HfCaSb2 (space group R-3m) / r2SCAN / density 6.850 g/cc / mean NN distance 2.986 angstrom / lattice parameter a 4.209 angstrom / cell length c 21.90 angstrom / Hf–neighbour distance averaged over the 6 closest atoms 2.929 angstrom
BiIn4 (space group P-3m1) / r2SCAN / ΔH_f 0.06 eV per atom
Cr4TaHf (space group F-43m) / MACE-MPA-0 (machine-learned potential) / volume 14.5 Å3/atom
AuAgTi2 (space group Pmm2), SL with (m, n) = (1, 1) / HISS / magnetic moment per atom 0.80 μB per atom
ordered SnSe0.5S0.5 (space group P-1), SL with (m, n) = (4, 4) / LDA / calculated bandgap energy 0.24 eV
In2PdNiPt2Y2 (space group P3m1), SL with (m, n) = (2, 2) / vdW-DF-C09 (remark: doubtful: it includes the strain energy of another functional's geometry) / ΔH_f -0.79 eV per atom
ordered Ba0.5Sr0.5MgCoGa2 (space group P4/mmm), SL with (m, n) = (1, 1) / HSE06 / N(E) within ~0.4 eV of E_F 0.479 states/eV per atom
AlZnCu2Sc4 (space group R-3m) / PBEsol / ΔH_f -0.33 eV per atom
Co3Mn (space group P4/mmm) / LDA (remark: doubtful: it includes the strain energy of another functional's geometry) / ΔH_f 0.18 eV per atom
ErKO2 (space group R-3m) / r2SCAN / highest spin moment of any atom 2.922 μB
HgAuCsTeSe (space group Aem2), SL with (m, n) = (1, 1) / r2SCAN / ΔH_f -0.62 eV per atom
Sc2Se3, sheet / WC / IP 6.31 eV
NiPt2Zr3 (space group P2_1/m) / HSE06 / N(E) within ~0.4 eV of E_F 0.525 states/eV per atom
Al2PtCuCo (space group Pmn2_1), SL with (m, n) = (2, 2) / PET-OMat-S (machine-learned potential) / volume 13.4 Å3/atom
IrMnHf2 (space group Fm-3m) / PBEsol / ΔH_f -0.66 eV per atom
Ti2SeS (space group P-3m1), 4 + 4 superlattice / r2SCAN / N(E) within ~0.4 eV of E_F 0.662 states/eV per atom
PbSiGe6C2 (space group Imm2), SL with (m, n) = (1, 1) / r2SCAN-L / calculated bandgap energy 0.00 eV
Sr3Ca3Zn2 (space group Pmmm), 1 + 1 superlattice / r2SCAN / volume 37.5 Å3/atom
Ni2MgSrSi2 (space group P-3m1) / HLE17 / N(E) within ~0.4 eV of E_F 0.439 states/eV per atom
ordered InSe0.5S0.5, two-dimensional structure, 2L, θ = 180°, S atop Se / HSE06@PBE (remark: doubtful) / IP 6.13 eV
Al2PtIr (space group R-3m), SL with (m, n) = (2, 2) / PBEsol / ΔH_f -0.90 eV per atom
Mn2SSe2, two-dimensional structure, 2L, θ = 180°, Se atop S / HSE06 / work function 5.90 eV
Ni6WCr (space group P4/mmm), SL with (m, n) = (1, 1) / GAM / N(E) within ~0.4 eV of E_F 1.648 states/eV per atom
Cd2MgCaSrBaSb2As2 (space group Cm), SL with (m, n) = (1, 1) / PBEsol (remark: doubtful: the gap is so narrow that the bands may be inverted) / electron effective mass 0.35 m_e